DFT (r2SCAN) predicts that NbBe5 (space group P6/mmm) (no spin) has a calculated E_gap of 0.00 eV.
r2SCAN+rVV10 gives CaY2Te4 (space group P-3m1) a volume of 35.5 Å³/atom.
hybrid DFT (HSE06) gives PdBrCl (space group P-1) a calculated minimum direct band gap of 2.42 eV.
r2SCAN+D4 predicts that Ag2BiTeI3 (space group No. 6) has a calculated E_gap of 1.42 eV.
r2SCANh predicts that KNO (space group C2/m) has a calculated E_gap of 4.68 eV.
DFT (r2SCAN) predicts that Hf2OsB2 (space group No. 127) has a calculated E_gap of 0.00 eV.
DFT (r2SCAN) predicts that Li2Ni3O6 (space group No. 12) has a maximum local magnetic moment of 1.58 μB, a magnetization of 0.00 T and a lowest energy among non-FM spin configurations, referenced to FM of -7 meV per magnetic atom.
r2SCAN+U gives MnO2 (space group No. 147) (remark: the magnetic order is undecided) a magnetic moment of 1.00 μ_B/atom.
DFT (r2SCAN) gives MnPt(CN)2 (space group No. 119) a heat of formation of 0.09 eV per atom.
DFT (r2SCAN) gives PbRuO(BO3) (space group No. 62) a magnetic moment of 0.14 μ_B/atom.
DFT-PBE predicts that UTc2Ga (space group No. 225) has a magnetic moment of 0.00 μ_B/atom.
DFT (r2SCAN) gives RbAg2F7 (space group C2/c) a magnetic moment of 0.00 μ_B/atom.